Compound; Space group; Case; Method; Result
BaCaSi; Pnma; (100) surface, 8.4 Å thick; PBEsol; E_surf 0.90 J/m^2
In3AlAsSb3; P3m1; Cd incorporated on the Al sublattice, 1 of 4 replaced; PBEsol; density of states within about 0.4 eV of the Fermi energy 0.172 states/eV per atom
Ti3Ir2Zn3; P-62m; (10-10) surface, 12.0 Å film; r2SCAN+SOC; density of states within about 0.2 eV of the Fermi energy 0.722 states/eV per atom
GaAl4N2P3; I-4m2; Pb incorporated on the Al sublattice (site 1 of 2), 1 of 20 replaced; HSE06; "computed highest occupied to lowest unoccupied eigenvalue gap 0.167 eV; total magnetic moment per cell 1 Bohr magnetons; highest spin magnetic moment among all atomic sites 0.171 Bohr magnetons"